First-principles data

We ran GFN1-xTB (tight binding) on YGa3N4 (Pmm2) and found that its average volume per atom is 12.1 Å3/atom.
When MgAgP (P4/nmm) is calculated with r²SCAN, the D_calc is 5.128 g/cm^3, the mean nearest-neighbour distance is 2.613 angstrom, the cell length a is 3.957 angstrom, the lattice parameter c is 6.747 angstrom and the mean Ag-site bond distance (CN = 12) is 2.856 angstrom.